Simulation summary

## clean tungsten (110) surface, reaction C4H11O3Si* + H2 → Si(nBu)(OH)3 + H* at a full inhibitor layer of butyltrihydroxysilane (bound by Si(nBu)(OH)3 → SiC4H11O3* + ½ H2; 5.4 per nm²), 10 Pa gas pressure, 1.48 nm² cell
transition-state theory on rev-vdW-DF2//r2SCAN+rVV10 results
remark: r2SCAN+rVV10 missed its lab check on layers' densities and losses; may be too slow, as its settled product isn't used
Arrhenius activation energy for desorption of the gaseous product at 250 °C: 1.03 eV
lg(k_des/s⁻¹) for gaseous product desorption, T = 250 °C: 12.5

## a-Al2O3 slab with 7.2 surface OH per nm², reaction Si3H8 → SiH(SiH3)2* + H* (with one of the surface's OH pulled off it and onto the Si in the product's settled form, so that the unit has no bond to the surface), 10 Pa gas pressure, 1.11 nm² cell
transition-state theory on optB88-vdW//r2SCAN+rVV10 results
remark: r2SCAN+rVV10 missed its lab check on sticking probabilities; a higher saddle may lie on the way; a product has no bond to the surface, and might desorb; includes a surface proton's move; one patch of a glass that a learned potential made; the product can fall back, so it assumes a further step that takes 1 s; the slab has a lower form; with estimated vibrations
log10(net TOF / s⁻¹) at 150 °C, without competing reactions: -11.1
log10(net TOF / s⁻¹) at 250 °C, without competing reactions: -11.8
log10(net TOF / s⁻¹) at 350 °C, without competing reactions: -12.3
log10(net TOF / s⁻¹) at 450 °C, without competing reactions: -12.6

## (-111) facet of monoclinic HfO2 bearing 2.3 terminal and 2.3 bridging hydroxyl (OH) groups per square nanometer, reaction O-H* + HfCl4 → O-HfCl3* + HCl at a full inhibitor layer of (dimethylamino)trimethylsilane (bound by SiMe3(NMe2) + H* → SiC3H9* + C2H7N; 3.1 per nm²), 1.31 nm² of surface per supercell
r2SCAN+rVV10 results
remark: not checked against measurements; a higher saddle may lie on the way; an unconfirmed saddle
ΔE‡ relative to the separated reactants: 2.49 eV
activation barrier relative to the adsorbed state: 2.83 eV
ΔE_TS, inhibited minus uninhibited surface, each at its best site: 4.97 eV

## a-SiO2 slab with 4.1 surface OH per nm², reaction O-H* + HfCp(NMe2)3 → O-Hf(C5H5)(NMe2)2* + HNMe2 (HfCp(NMe2)3 = (cyclopentadienyl)tris(dimethylamido)hafnium) at a full inhibitor layer of (dimethylamino)dimethyl(octyl)silane (bound by SiMe2(nOct)(NMe2) + H* → SiC10H23* + C2H7N; 2.8 per nm²), less one molecule per cell,, 1.45 nm² of surface per supercell
r2SCAN+rVV10 results
remark: not checked against measurements; an unconfirmed saddle; one patch of a glass that a learned potential made; the reference layer relaxed to a lower form; the slab has a lower form
ΔE‡ relative to the separated reactants: 0.07 eV
activation barrier relative to the adsorbed state: 0.91 eV
ΔE_TS, inhibited minus uninhibited surface, each at its best site: 1.66 eV

## clean iridium (111) surface, tricarbonyl(trimethylenemethane)ruthenium adsorbed on a full inhibitor layer of (dimethylamino)trimethylsilane (bound by SiMe3(NMe2) → SiC5H14N* + ½ H2; 1.9 per nm²), less one molecule per cell,, 1.59 nm² of surface per supercell
rev-vdW-DF2//r2SCAN+rVV10 results
remark: not checked against measurements
molecular ΔE_ads (negative for binding): -0.90 eV

## bare TiN(100), dicarbonyl(cyclopentadienyl)(ethyl)ruthenium adsorbed on a full inhibitor layer of acetic acid (bound by AcOH → C2H3O2* + ½ H2; 5.6 per nm²), less one molecule per cell,, 1.78 nm² cell, gas at 10 Pa
transition-state theory on rev-vdW-DF2//r2SCAN+rVV10 results
remark: not checked against measurements; with estimated vibrations
log₁₀ of the equilibrium fractional surface coverage of the undissociated molecule at 250 °C, reactions excluded: -4.9

## wurtzite CoO(0001) with 5.7 bridging OH per nm² (a model of cobalt's native oxide), carrying the product of O-H* + Mo(NMe2)4 → O-Mo(NMe2)3* + HNMe2, reaction Mo(NMe2)3* + H2 → MoH(NMe2)2* + HNMe2, 10 Pa gas pressure, 1.40 nm² cell
transition-state theory on HSE06-D3(BJ)//r2SCAN+rVV10 results
remark: not checked against measurements; a higher saddle may lie on the way; its electronic state is in doubt; the precursor's own reaction is doubtful; the reference surface relaxed to a lower form
log10(net TOF / s⁻¹) at 150 °C, without competing reactions: -4.8
log10(net TOF / s⁻¹) at 250 °C, without competing reactions: -3.3
log10(net TOF / s⁻¹) at 350 °C, without competing reactions: -2.3
log10(net TOF / s⁻¹) at 450 °C, without competing reactions: -1.6

## clean molybdenum (110) surface, reaction C4H7O* + H2 → C4H8O + H* at a full inhibitor layer of butanoic acid (bound by nPrCOOH → C4H7O* + O* + ½ H2; 3.9 per nm²), 1.54 nm² of surface per supercell
optB88-vdW//r2SCAN+rVV10 results
remark: r2SCAN+rVV10 missed its lab check on layers' densities and losses; the top comes before the co-reactant splits
activation barrier relative to the adsorbed state: 0.25 eV
ΔE‡ relative to the separated reactants: 0.37 eV

## clean copper (111) surface, reaction Ru(EtCp)2 → C14H17Ru* + H* (by C-H scission; Ru(EtCp)2 = bis(ethylcyclopentadienyl)ruthenium) at a full inhibitor layer of isopropanol (bound by iPrOH → C3H7O* + ½ H2; 3.4 per nm²), less one molecule per cell,, 10 Pa gas pressure, 1.48 nm² cell
transition-state theory on rev-vdW-DF2//r2SCAN+rVV10 results
remark: not checked against measurements; assumes that the H is carried off; the inhibitors move aside, over an unknown barrier; with estimated vibrations
log10(net TOF / s⁻¹) at 150 °C, without competing reactions: -6.8
log10(net TOF / s⁻¹) at 250 °C, without competing reactions: -5.6
log10(net TOF / s⁻¹) at 350 °C, without competing reactions: -4.7

## clean ruthenium (0001) surface, reaction [C4H9S]* + SiH(NMe2)3 → NMe2* + [C4H9S]SiH(NMe2)2 (SiH(NMe2)3 = tris(dimethylamino)silane) at a full inhibitor layer of butanethiol (bound by BuSH → C4H9S* + ½ H2; 5.7 per nm²), 10 Pa gas pressure, 1.57 nm² cell
transition-state theory on rev-vdW-DF2//r2SCAN+rVV10 results
remark: not checked against measurements; from a constrained structure, not a true saddle; the final products' energy is unknown; with estimated vibrations
log10(net TOF / s⁻¹) at 150 °C, without competing reactions: -77.7
log10(net TOF / s⁻¹) at 250 °C, without competing reactions: -63.6
log10(net TOF / s⁻¹) at 350 °C, without competing reactions: -54.0

## amorphous Si3N4 with 4.3×10¹⁴ cm⁻² NH2 and 4.3×10¹⁴ cm⁻² NH, reaction [C6H5O]* + Ru(EtCp)2 → EtCp* + [C6H5O]Ru(EtCp) (Ru(EtCp)2 = bis(ethylcyclopentadienyl)ruthenium) at a full inhibitor layer of phenol (bound by phenol → C6H5O* + H*; 1.7 per nm²), less one molecule per cell,, 10 Pa gas pressure, 1.16 nm² cell
transition-state theory on optB88-vdW//r2SCAN+rVV10 results
remark: not checked against measurements; from a constrained structure, not a true saddle; its edge-sharing tetrahedra may be unusually reactive; one patch of a glass that a learned potential made; the final products' energy is unknown; the slab has a lower form; with estimated vibrations
log10(net TOF / s⁻¹) at 150 °C, without competing reactions: -49.8
log10(net TOF / s⁻¹) at 250 °C, without competing reactions: -38.6
log10(net TOF / s⁻¹) at 350 °C, without competing reactions: -32.6

## amorphous WO3 with 4.1 OH per nm² (a model of tungsten's native oxide), reaction C6H11* + H2O → C6H12O + H* at a full inhibitor layer of 3-hexyne (bound by hexyne + H* → C6H11*; 2.7 per nm²), 1.46 nm² cell, gas at 10 Pa
transition-state theory on optB88-vdW//r2SCAN+rVV10 results
remark: r2SCAN+rVV10 missed its lab check on layers' densities and losses; an approximate top, which may be no true saddle; one patch of a glass that a learned potential made; the loss may only thin the layer; with estimated vibrations
log10(net TOF / s⁻¹) at 150 °C, without competing reactions: -18.6
log10(net TOF / s⁻¹) at 250 °C, without competing reactions: -14.6
log10(net TOF / s⁻¹) at 350 °C, without competing reactions: -11.8
log10(net TOF / s⁻¹) at 450 °C, without competing reactions: -9.8